Simulation summary

- zinc-blende CdTe in F-43m, As on Te's site next to P on Te's site, charge +2, C1 symmetry, further mode above the host's phonon bands: the highest of 4 calculated, largest on a Cd with 3 Te as neighbours: r²SCAN (remark: the defect has a further local mode, which wasn't calculated) harmonic wavenumber 180 cm-1